Simulation summary

hydroxylated m-HfO$_2$(-111) (2.3 terminal OH nm⁻², 2.3 bridging OH nm⁻²), reaction O-H* + O-HfBr3* → (O)2HfBr2* + HBr (later ligand exchange; following O-H* + HfBr4 → O-HfBr3* + HBr; the grafted Hf is bonded to two O and one OH of the surface), cell cross-section 1.31 nm² parallel to the surface by RPBE//r2SCAN+rVV10 (remark: r2SCAN+rVV10 missed its lab check on barriers; a lower path may exist; other bonds change too; the path ends above the lowest product, and the step's own rise may be far lower; the saddle may be that of another motion) -> effective energy barrier including the desorption step (largest climb from any state to any later state) 1.50 eV
ZnF$_2$ (110) surface, ligand transfer F* + SiCl(CH3)3 → Cl* + SiF(CH3)3, which hands Cl to a top Zn atom (originally bonded to 5 F), simulation cell with a 1.65 nm² cross-section parallel to the surface by rev-vdW-DF2//r2SCAN+rVV10 (remark: r2SCAN+rVV10 missed its lab check on barriers; a more strongly bound state lies off this path) -> overall activation barrier including product desorption (maximum energy increase from any state to a subsequent one) 0.86 eV
amorphous AlF3, ligand transfer F* + AlH(CH3)2 → H* + AlF(CH3)2, which hands H to a top Al atom (originally bonded to 5 F), 1.39 nm² cell by rev-vdW-DF2//r2SCAN+rVV10 (remark: r2SCAN+rVV10 missed its lab check on barriers; a higher saddle may lie on the way; a more strongly bound state lies off this path; one site of one small amorphous model; the barrier may be largely the molecule's release from another site) -> overall activation barrier including product desorption (maximum energy increase from any state to a subsequent one) 1.51 eV
F-terminated m-ZrO$_2$(-111) (18.0 F nm⁻²), ligand transfer F* + Al(C2H5)3 → C2H5* + AlF(C2H5)2, which hands C2H5 to a top Zr atom (originally bonded to 5 F and 3 O), simulation cell with a 1.33 nm² cross-section parallel to the surface by r2SCAN+rVV10 (remark: this method missed its lab check on barriers; a higher saddle may lie on the way; a lower path may exist; a more strongly bound state lies off this path; the starting site has a lower form; the surface is metastable, as it has a lower form) -> overall activation barrier including product desorption (maximum energy increase from any state to a subsequent one) 1.52 eV
hydroxylated (101) surface of α-cristobalite SiO$_2$, 4.9 OH nm⁻², all single silanols, reaction O-Cr(acac)2* + H2O → O-Cr(OH)(acac)* + Hacac (co-reactant's ligand exchange; following O-H* + Cr(acac)3 → O-Cr(acac)2* + Hacac; the grafted Cr is bonded to one O and one OH of the surface), cell cross-section 1.63 nm² parallel to the surface by r2SCAN+rVV10 (remark: this method missed its lab check on barriers; a lower path may exist; the path ends above the lowest product, and the step's own rise may be far lower; the saddle may be that of another motion) -> effective energy barrier including the desorption step (largest climb from any state to any later state) 2.98 eV
inward diffusion of B at the Mo/Si-terminated tetragonal MoSi$_2$(110) surface, 1.9 B atoms per nm², from the lowest-energy adsorption site to the lowest-energy subsurface site at depth ≤ 2.15 Å by BEEF-vdW on rescaled rev-vdW-DF2 geometries (remark: not checked against measurements; the highest saddle may be that of a move along the surface; the saddle leads to a state with a displaced host atom) -> overall ΔE‡ (no ZPE correction) 0.26 eV
hydroxylated bixbyite Y$_2$O$_3$(111) with 3.1 bridging OH/nm², reaction OH* + aniline → NHPh* + H2O (surface group's replacement), cell cross-section 1.94 nm² parallel to the surface by ωB97M-V//r2SCAN+rVV10 (remark: not checked against measurements; a higher saddle may lie on the way; the path ends above the lowest product, and the step's own rise may be far lower; the product isn't quite the equation's) -> effective energy barrier including the desorption step (largest climb from any state to any later state) 2.19 eV
near-surface outward diffusion of atomic F in the Si-terminated ZrSi$_2$(021) slab, axes c < a < b, the most weakly bound atom of an adsorbed layer of 9.8 F atoms/nm² (6 per cell), with the others left on the surface, from its most stable site up to 2.58 Å deep to that on the surface by rev-vdW-DF2 (remark: not checked against measurements; metastable, as a structure with a displaced host atom lies lower; a whole plane shifted sideways, so it may depend on the slab's size; a lower minimum on the inner side makes the barrier from there higher; the saddle leads to a state with another adatom moved) -> overall ΔE‡ (no ZPE correction) 1.34 eV, barrier zero-point correction ΔZPE -0.01 eV, pre-exponential factor k$_0$ of the rate coefficient at 300 °C 4.9e+12 s⁻¹
outward diffusion of H at the Al/Ru-terminated RuAl(110) surface, 1.3 H atoms/nm², from its most stable site 2.15 to 4.3 Å deep to that up to 2.15 Å deep by r2SCAN+rVV10 on rescaled rev-vdW-DF2 geometries (remark: not checked against measurements; the slab may have a lower magnetic state) -> overall ΔE‡ (no ZPE correction) 0.21 eV
fluorinated α-Al$_2$O$_3$(0001) with 10.2 F/nm², ligand transfer F* + GeCl4 → Cl* + GeFCl3, which hands Cl to a top Al atom (originally bonded to 2 O and 2 F), simulation cell with a 1.37 nm² cross-section parallel to the surface by RPBE//r2SCAN+rVV10 (remark: r2SCAN+rVV10 missed its lab check on barriers; a more strongly bound state lies off this path; the starting site has a lower form) -> overall activation barrier including product desorption (maximum energy increase from any state to a subsequent one) 0.99 eV
Ru(0001) at a terrace loading of 4.0 I/nm², etch step *RuI + *I → RuI2(g) (the Ru is an adatom, and takes I from the terrace), simulation cell with a 1.01 nm² cross-section parallel to the surface by RPBE//r2SCAN+rVV10 (remark: not checked against measurements; its electronic state is in doubt; the open-shell product is less sure) -> overall activation barrier including product desorption (maximum energy increase from any state to a subsequent one) 3.75 eV
hydroxylated β-Ga2O3(010), with 5.8 terminal OH and 5.8 bridging OH per nm², reaction OH* + HCOOH → O2CH* + H2O (surface group's replacement), 1.37 nm² cell by rev-vdW-DF2//r2SCAN+rVV10 (remark: not checked against measurements; no saddle was found; the barrier from the intact adsorbed state is unknown) -> effective energy barrier including the desorption step (largest climb from any state to any later state) 0.69 eV
amorphous form of HfOF$_2$, ligand transfer F* + Sn(acac)2 → acac* + SnF(acac), which hands acac to a top Hf atom (originally bonded to 6 F), simulation cell with a 1.39 nm² cross-section parallel to the surface by r2SCAN+rVV10 (remark: this method missed its lab check on barriers; a lower path may exist; a more strongly bound state lies off this path; one site of one small amorphous model) -> overall activation barrier including product desorption (maximum energy increase from any state to a subsequent one) 0.93 eV
amorphous Ta$_2$O$_5$ surface with 4.7 OH nm⁻², etch step *Ta + *OH + HCl(g) → *Ta-Cl + H2O(g) (HCl turning OH into H2O), simulation cell with a 1.27 nm² cross-section parallel to the surface by ωB97M-V//r2SCAN+rVV10 (remark: not checked against measurements; a barrierless path may exist; a better way to the gas may need less; a higher saddle may lie on the way; one patch of a glass that a learned potential made; the saddle covers only a later part of the step; the surface is metastable, as it has a lower form) -> overall activation barrier including product desorption (maximum energy increase from any state to a subsequent one) 1.57 eV
P penetration into Cu(100), areal density 1.7 P nm⁻², inward hop from the lowest-energy on-surface site to the lowest-energy site between 2.15 and 4.3 Å deep by BEEF-vdW on rescaled rev-vdW-DF2 geometries (remark: not checked against measurements; the saddle leads to a state with a displaced host atom) -> overall ΔE‡ (no ZPE correction) 2.84 eV
hydroxylated wurtzite ZnO(10-10), with 3.0 terminal OH, 3.0 bridging OH and 3.0 H2O per nm², reaction O-H* + SiCl4 → O-SiCl3* + HCl (first ligand exchange), 1.34 nm² cell by RPBE//r2SCAN+rVV10 (remark: r2SCAN+rVV10 missed its lab check on barriers; a barrierless path may exist; a higher saddle may lie on the way; a lower path may exist; a surface atom is also pulled from its site; the path ends above the lowest product, and the step's own rise may be far lower; the saddle covers only part of the step) -> effective energy barrier including the desorption step (largest climb from any state to any later state) 2.02 eV
near-surface outward diffusion of atomic H in the Al-terminated NiAl(100) slab, 1.5 H nm⁻², initial state: lowest-energy site 2.15–4.3 Å deep, final state: lowest-energy site ≤ 2.15 Å deep by rev-vdW-DF2 (remark: not checked against measurements) -> overall ΔE‡ (no ZPE correction) 0.41 eV, barrier zero-point correction ΔZPE -0.02 eV, pre-exponential factor k$_0$ of the rate coefficient at 300 °C 9e+12 s⁻¹